Within the study of a defect (r²SCAN+rVV10, against HSE06's band edges), molybdenum replacing indium in InAsS4 (I-4) is found to have a ΔEf of the defect at midgap under optimal growth conditions for its formation of 2.13 eV.
Fe on Sc's site in YSc3O6 (Ia-3) was studied in the study of a defect (r²SCAN, against HSE06's band edges), where its ΔEf of the defect at midgap under optimal growth conditions for its formation equals 0.66 eV.